First-principles data

compound & symmetry & system & method & remark & result \\
\hline
hexagonal Sc3Ru2PdIn3 (10-10) surface & P-62m & slab thickness = 6.6 Å & HSE06 & - & work function 3.63 eV \\
rhombohedral Ag3VSSe3 & R3m & P dopant on a S site, 1 out of 4 & PBEsol & doubtful & substitutional energy 1.34 eV \\
tetragonal Sc2ZrZn & P4/mmm & neutral Zr-on-Zn antisite defect, 32 atoms/cell & r²SCAN & - & mean radial shift ⟨Δr⟩ of the defect's first neighbours (negative if inward) 0.038 Å; maximum change in position of a host atom 0.112 Å \\
orthorhombic CsRbS2 & Imm2 & Se dopant on a S site, 4.17% Se doping & r2SCAN+rVV10 & - & calculated max. energy gap near EF 1.922 eV; calculated gap between the highest occupied and lowest unoccupied levels 1.922 eV \\
tetragonal Nb4Cu8Al3Ga & I4/mmm & - & PET-OMAD-S (machine-learned potential) & - & formation enthalpy -0.10 eV/atom \\
Co2TeO3Cl2 & P21/m & sheet, 2 layers & r2SCAN+rVV10 & - & electron affinity (EA) 5.89 eV \\
monoclinic Si5Ge3C2 & Cm & - & r²SCAN & - & average distance between C and its 4 nearest neighbours 2.009 Å \\
monoclinic ScAu4 & C2/m & neutral vacancy on the Au sublattice, 30 atoms/cell & vdW-DF3-opt2 & doubtful: the average over energy may be far from the value at the Fermi level itself, and can even change the other way & D(E) averaged from about 0.4 eV below to about 0.4 eV above EF 0.327 states/eV per atom \\